formula	space group	system	theory	remark	log10 of the solubility in He atoms per host atom (100 °C)	log10 of the solubility in He atoms per host atom (400 °C)	log10 of the solubility in He atoms per host atom (800 °C)
Ta	Im-3m	He_i defect, at 1 bar He, assuming no compound formation	DFT (r2SCAN)	not checked against measurements	-51.7	-31.1	-21.5